DFT results

Within DFT-r2SCAN, Cd1 O6 Sn2 Sr1 in R3 (remark: doubtful) is found to have a hole mass (harmonic mean over directions) of 2.518 m_e.
BaSrCa2P2O in I4mm was studied in DFT-r2SCAN, where its hole mass (harmonic mean over directions) equals 0.362 m_e.
AlGaY$_2$N$_4$ in I$\bar{4}$, no. 82 was studied in SCAN, where its hole mass (harmonic mean over directions) equals 1.220 m_e.
Mg$_4$RbP$_2$As in P4/mmm, no. 123 was studied in MN15-L (remark: doubtful), where its hole mass (harmonic mean over directions) equals 0.999 m_e.
NbS2F2 in P-1 was studied in rVV10 (remark: doubtful), where its hole mass (harmonic mean over directions) equals 3.856 m_e.
Within r²SCAN+D3(BJ), Mo$_2$SSe$_2$Te in R3m, no. 160 is found to have a hole mass (harmonic mean over directions) of 0.942 m_e.
Sc$_2$S$_2$Se in R$\bar{3}$m, no. 166 was studied in vdW-DF-cx, where its hole mass (harmonic mean over directions) equals 0.491 m_e.
Within r²SCAN+D4, InLuRb$_2$I$_6$ in Fm$\bar{3}$m, no. 225 is found to have a hole mass (harmonic mean over directions) of 0.482 m_e and a highest zone-centre vibration of the computed cell of 132.6 cm⁻¹.
Au$_2$AsPO$_8$ in C2, no. 5 was studied in rMGGAC, where its hole mass (harmonic mean over directions) equals 2.644 m_e.
Mo$_2$BaO$_4$ in Imma, no. 74 was studied in WC (remark: doubtful), where its hole mass (harmonic mean over directions) equals 1.658 m_e.
CaTl$_2$GeS$_4$ in I$\bar{4}$2m, no. 121 was studied in DFT (LDA), where its hole mass (harmonic mean over directions) equals 0.458 m_e.
Within DFT-r2SCAN, K$_2$CsBr$_3$ in P$\bar{3}$m1, no. 164 is found to have a hole mass (harmonic mean over directions) of 1.599 m_e.
Within r²SCAN+rVV10, Zn2ZrO4 in Fd-3m (remark: doubtful) is found to have a hole mass (harmonic mean over directions) of 1.266 m_e.
Within TM, AgPN$_2$ in I$\bar{4}$2d, no. 122 is found to have a hole mass (harmonic mean over directions) of 1.295 m_e.
AlGaAg$_2$O$_4$ in Pmma, no. 51 was studied in DFT-PBEsol (remark: doubtful), where its hole mass (harmonic mean over directions) equals 1.551 m_e.
Within DFT-PBEsol, BaCaBiF in P4/nmm (remark: doubtful) is found to have a hole mass (harmonic mean over directions) of 0.676 m_e.
Within vdW-DF3-opt2, Rb$_2$TeF$_4$Br$_2$ in I4/mmm, no. 139 is found to have a hole mass (harmonic mean over directions) of 0.601 m_e, a shear modulus (Hill average) of 3.44 GPa, a Young's modulus (Hill average) of 9.67 GPa, an elastic constant C11 of 26.88 GPa and an elastic constant C12 of 7.39 GPa.
Within DFT-PBEsol, Hg$_2$CuAs$_2$O$_8$ in P$\bar{1}$, no. 2 (remark: doubtful) is found to have a hole mass (harmonic mean over directions) of 3.662 m_e.
HgB2C8N8 in P-3m1 was studied in r²SCAN+D3(BJ)-ATM (remark: doubtful), where its hole mass (harmonic mean over directions) equals 3.547 m_e.
K2NaSb in F-43m was studied in mTASK, where its hole mass (harmonic mean over directions) equals 0.909 m_e.
SnMgSeO$_6$ in P312, no. 149 was studied in DFT-r2SCAN (remark: doubtful), where its hole mass (harmonic mean over directions) equals 3.918 m_e.
Within DFT-PBEsol, AlGa$_2$ScN$_4$ in P$\bar{4}$2m, no. 111 is found to have a hole mass (harmonic mean over directions) of 1.615 m_e, a shear modulus (Hill average) of 74.11 GPa, a Young's modulus (Hill average) of 195.1 GPa, an elastic constant C11 of 238.3 GPa and an elastic constant C12 of 150.2 GPa.
SnSiO$_4$ in C222$_1$, no. 20 was studied in SCAN (remark: doubtful), where its hole mass (harmonic mean over directions) equals 3.848 m_e.
Within mBJ, HgZnCuBS$_4$ in I$\bar{4}$, no. 82 is found to have a hole mass (harmonic mean over directions) of 0.971 m_e.
As$_2$OSe$_2$ in P2$_1$, no. 4 was studied in rVV10, where its hole mass (harmonic mean over directions) equals 0.159 m_e, its shear modulus (Hill average) equals 14.12 GPa, its Young's modulus (Hill average) equals 35.38 GPa, its highest zone-centre vibration of the computed cell equals 666.6 cm⁻¹ and its Poisson's ratio (Hill average) equals 0.253.
SrGa$_2$O$_4$ (strontium gallate) in Fd$\bar{3}$m, no. 227 was studied in mTASK, where its hole mass (harmonic mean over directions) equals 3.021 m_e.
Within DFT-r2SCAN, Rb3PSe4 in I-43m is found to have a hole mass (harmonic mean over directions) of 1.455 m_e.
AuScTe$_2$ in R$\bar{3}$m, no. 166 was studied in SCAN, where its hole mass (harmonic mean over directions) equals 0.247 m_e.
Within rVV10, SnGeSeTe in P2$_1$/m, no. 11 is found to have a hole mass (harmonic mean over directions) of 0.386 m_e, a shear modulus (Hill average) of 13.75 GPa, a Young's modulus (Hill average) of 35.01 GPa and a Poisson's ratio (Hill average) of 0.273.
Within MVS, PdKRbBr$_4$ in Pmmm, no. 47 (remark: doubtful) is found to have a hole mass (harmonic mean over directions) of 3.891 m_e.
Within TASK, ZnPbCs$_2$F$_6$ in Fm$\bar{3}$m, no. 225 is found to have a hole mass (harmonic mean over directions) of 0.875 m_e.
MgAl2Te4 in R-3m was studied in DFT (LDA), where its hole mass (harmonic mean over directions) equals 1.226 m_e.